First-principles data

| compound | symmetry | case | functional | remark | result | experimental value |
|---|---|---|---|---|---|---|
| ordered In0.5Al0.5P | P-4m2, no. 115 | Cu_i | DD-RSH-CAM + a hydrogenic model with r2SCAN's band mass | a lower state may be missing; less sure for a partly filled d or f shell; this method missed its lab check | ε(+1/0) − Ev 2.33 eV; Ec − ε(+1/0) 0.05 eV | - |
| an extra Zr atom in hydrogenated amorphous silicon carbonitride (SiCN:H) with 39% H | - | mean over cells' lowest sites | PBEsol on r2SCAN geometries | not checked against measurements; the glass is a bond-switching model; this method may prefer other sites | ε(+2/+1) − Ev 0.67 eV; ε(+1/0) − Ev 1.08 eV | - |
| vacancy of Sn beside an adatom of H in free-standing monolayer 1T-SnS2 | - | - | rev-vdW-DF2 | the same atoms are lower as another defect; such values missed their lab check | ε(+2/+1) − Ev -0.78 eV; Ec − ε(+2/+1) 2.26 eV; Fermi-level position of the +2/+1 charge-state transition, with the vacuum level as zero -7.72 eV | - |
| CdTe | - | Ag_Cd | r2SCAN+rVV10 with HSE06 band edges | spin-orbit coupling matters here, and is left out; less sure for a partly filled d or f shell; this method missed its lab check | ε(0/-1) − Ev 0.18 eV; Ec − ε(0/-1) 1.39 eV | CdTe (F-43m): defect level above the valence band = 0.108 eV (for Ag, acceptor, substitutional, photoluminescence), defect level above the valence band = 0.107 eV (for Ag, acceptor, Cd site) |
| Au adsorbed on free-standing single-layer BiOCl | - | - | HSE06 | the defect holds the carrier little better than the perfect sheet does; such values missed their lab check | ε(+2/+1) − Ev -0.11 eV; Ec − ε(+2/+1) 3.88 eV; Fermi-level position of the +2/+1 charge-state transition, with the vacuum level as zero -8.28 eV | - |
| ordered Hf0.5Zr0.5O2 | Pc, no. 7 | Fe_Hf, net spin 4 μB at charge +2 and 5 μB at charge +1, in a metastable form at charge +1 | DD-r2SCAN | the same atoms are lower as another defect; the host itself traps this carrier about as well | ε(+2/+1) − Ev 0.67 eV; Ec − ε(+2/+1) 5.66 eV | - |
| zinc-blende ZnSe | F-43m | Se on Zn's site, net spin 0 μB at charge +2 and 1 μB at charge +1 | HISS | this method missed its lab check | ε(+2/+1) − Ev 0.29 eV; Ec − ε(+2/+1) 2.57 eV | - |
| one Ge atom inserted into a silicon-rich a-SiN:H network containing 13% hydrogen | - | mean over cells' lowest sites | r²SCAN | not checked against measurements; the glass is a bond-switching model | ε(+2/0) − Ev 0.06 eV | - |
| Se-site Nb in free-standing 2H-MoSe2 single layer | - | - | HSE06 | such values missed their lab check | ε(+1/0) − Ev 0.87 eV; Ec − ε(+1/0) 1.10 eV; Fermi-level position of the +1/0 charge-state transition, with the vacuum level as zero -4.85 eV | - |
| h-BN | P63/mmc | interstitial H, net spin 1 μB at charge 0 and 0 μB at charge -1 | r²SCAN | one charge is never the lowest (negative U); this method missed its lab check | ε(0/-1) − Ev 2.02 eV; Ec − ε(0/-1) 2.77 eV | - |
| ZrSiO4 | I41/amd | Cd on Si's site | HSE06 | the host's gap may be too narrow | ε(+2/+1) − Ev 0.84 eV; Ec − ε(+2/+1) 5.62 eV; ε(+1/-2) − Ev 1.98 eV; Ec − ε(+1/-2) 4.48 eV | - |
| Si2N2O | Cmc21 | Bi on Si's site, net spin 0 μB at charge +1 and 1 μB at charge 0 | r²SCAN | this method missed its lab check | ε(+1/0) − Ev 1.15 eV; Ec − ε(+1/0) 4.48 eV | - |
| theta-Al2O3 | C2/m | N on O's site, on the O site with 3 Al neighbours at a mean 1.79 Å, net spin 1 μB at charge 0 and 0 μB at charge -1, in a metastable form at charge -1 | DD-r2SCAN | - | ε(0/-1) − Ev 4.59 eV; Ec − ε(0/-1) 4.06 eV | - |
| rutile (O2Ti) | - | Y_Ti, net spin 1 μB at charge 0 and 0 μB at charge -1 | HISS | depends on the cell's size; the host itself traps this carrier about as well; this method missed its lab check | ε(0/-1) − Ev 0.80 eV; Ec − ε(0/-1) 3.35 eV | - |
| rhombohedral BaO3Ti | - | As_O | HSE06 | an unsure finite-size correction; the host's gap is unsure; not checked against measurements | ε(+7/+5) − Ev 1.47 eV; Ec − ε(+7/+5) 2.69 eV | - |
| hafnon (HfO4Si) | - | F_O, net spin 1 μB at charge 0 and 0 μB at charge -1 | HISS | one charge is never the lowest (negative U); this method missed its lab check | ε(0/-1) − Ev 5.55 eV; Ec − ε(0/-1) 2.66 eV | - |
| ordered Ga0.125Al0.875N | Cm, no. 8 | Pd_i, an ordered alloy | DD-RSH-CAM | a lower state may be missing; not converged with the cell's size; less sure for a partly filled d or f shell; this method missed its lab check | ε(+1/0) − Ev 2.40 eV; Ec − ε(+1/0) 3.59 eV; ε(0/-2) − Ev 5.54 eV; Ec − ε(0/-2) 0.45 eV | - |
| ordered AlSb0.5As0.5 | P-4m2, no. 115 | Te_As, an ordered alloy | r2SCAN+rVV10 with HSE06 band edges + a hydrogenic model with r2SCAN's band mass | spin-orbit coupling matters here, and is left out; this method missed its lab check | ε(+1/0) − Ev 1.31 eV; Ec − ε(+1/0) 0.02 eV | - |
| MgZnSe2 | P-4m2 | Ti on Zn's site, an ordered alloy | G0W0@r2SCAN + r2SCAN+rVV10 relaxation energies | less sure for a partly filled d or f shell; the host's gap may be too narrow; not converged with the cell's size; not checked against measurements | ε(+2/+1) − Ev 1.18 eV | - |
| GaAlSb2 | P-4m2 | S on Sb's site, an ordered alloy | HSE06 | spin-orbit coupling matters here, and is left out; a less sure level; may be too deep; this method missed its lab check | ε(+1/0) − Ev 1.06 eV; Ec − ε(+1/0) 0.04 eV | - |
| 4H-CSi | - | C_Si–N_C complex, in its lowest form at each charge | HSE06 | not checked against measurements | ε(0/-1) − Ev 2.80 eV; pressure coefficient of ε(0/-1) − EV 3 meV/GPa; pressure coefficient of EC − ε(0/-1) 0 meV/GPa | - |
| beta-Ga2O3 | C2/m | Ca on Ga's site next to a vacancy of Ga, on the Ga site with 4 O neighbours at a mean 1.84 Å and the Ga site with 4 O neighbours at a mean 1.84 Å, net spin 3 μB at charge +3 and 4 μB at charge +2 | HSE06 | it has rearranged away from the named sites; the same atoms are lower as another defect; the spin is unsure; one charge is never the lowest (negative U) | ε(+3/+2) − Ev 0.54 eV; Ec − ε(+3/+2) 3.67 eV | - |
| Si | - | N_Si–Se_Si complex, in its lowest form at each charge | HSE06 | - | ε(+1/0) − Ev 1.06 eV; pressure coefficient of ε(+1/0) − EV -10 meV/GPa; pressure coefficient of EC − ε(+1/0) -8 meV/GPa | - |
| Zn2SnO4 | P4122 | As on O's site, on the 8d site with 3 Zn + 1 Sn neighbours at a mean 2.04 Å | DD-RSH-CAM | a lower state may be missing; an unsure finite-size correction; the carriers may be the host's own; a charge may not be stable; the host's gap may be too wide; this method missed its lab check | ε(+7/+5) − Ev 1.27 eV; Ec − ε(+7/+5) 3.51 eV | - |
| As_Se in free-standing monolayer 1T-SnSe2 | - | - | HSE06 | the same atoms are lower as another defect; such values missed their lab check | ε(+1/-1) − Ev 0.97 eV; Ec − ε(+1/-1) 0.55 eV; Fermi-level position of the +1/-1 charge-state transition, with the vacuum level as zero -5.61 eV | - |
| an adatom of N on free-standing monolayer GaS | - | - | r2SCAN+rVV10 | the same atoms are lower as another defect; such values missed their lab check | ε(+1/0) − Ev 0.04 eV; Ec − ε(+1/0) 2.76 eV; Fermi-level position of the +1/0 charge-state transition, with the vacuum level as zero -6.45 eV; ε(0/-1) − Ev 1.87 eV; Ec − ε(0/-1) 0.94 eV; Fermi-level position of the 0/-1 charge-state transition, with the vacuum level as zero -4.63 eV | - |
| ordered Ga0.25Al0.75P | P-43m, no. 215 | Cr_Al, an ordered alloy | DD-RSH-CAM | less sure for a partly filled d or f shell; this method missed its lab check | ε(+1/0) − Ev 0.24 eV; Ec − ε(+1/0) 2.22 eV; ε(0/-1) − Ev 1.11 eV; Ec − ε(0/-1) 1.35 eV | - |
| luzonite-type Ga0.75Al0.25As | - | Cl_As, an ordered alloy | r2SCAN with HSE06 band edges | - | ε(+2/0) − Ev 1.14 eV; Ec − ε(+2/0) 0.53 eV | - |
| B-Nb2O5 | C2/c, no. 15 | Al_Nb | DD-RSH-CAM | - | ε(0/-2) − Ev 1.98 eV; Ec − ε(0/-2) 2.84 eV | - |
| platinum interstitial in amorphous Al2O3 | - | mean over cells' lowest sites | PBEsol on r2SCAN geometries | not checked against measurements; a learned potential made the glass; inside a band | ε(+3/+2) − Ev -0.37 eV | - |
| ordered Mg0.125Zn0.875Se | F-43m, no. 216 | N_Se, an ordered alloy, on the 16e site with 3 Zn + 1 Mg neighbours at a mean 2.47 Å | r2SCAN with HSE06 band edges + a polaron self-interaction correction | may be too deep; the host's gap may be too narrow; this method missed its lab check | ε(0/-1) − Ev 0.16 eV; Ec − ε(0/-1) 2.33 eV | - |
| InAl3As4 | P-43m | Ta on In's site, an ordered alloy | G0W0@r2SCAN + r2SCAN relaxation energies | spin-orbit coupling matters here, and is left out; less sure for a partly filled d or f shell; not converged with the cell's size; not checked against measurements | ε(+2/+1) − Ev 0.67 eV | - |